PET-OMAD-S (machine-learned potential) run on CuPb₄Se₄S₄ in R3m finished: atomic volume = 25.6 Å³/atom
PET-OMat-S (machine-learned potential) run on ordered PtSi₀.₂₅Ge₀.₇₅ in Pm finished: atomic volume = 16.5 Å³/atom
DFT (r2SCAN) run on CuAu-ordered Al₀.₅Ga₀.₅As in P4̄m2, -1.5% biaxial strain parallel to (110) finished: atomic volume = 22.4 Å³/atom
DFT-PBEsol run on La₂Bi in I4/mmm finished: atomic volume = 32.7 Å³/atom
DFT-PBE run on CoAuC₂Se₂ in Pc finished: atomic volume = 13.8 Å³/atom
PBE+D3(BJ) run on TiSSe in P3m1 finished: atomic volume = 19.4 Å³/atom
DFT-PBE run on Ti5CN4 in I4/m finished: atomic volume = 9.7 Å³/atom
DFT (r2SCAN) run on YIn2N3 in C2/c, -3% biaxial strain in the (001) plane finished: atomic volume = 12.8 Å³/atom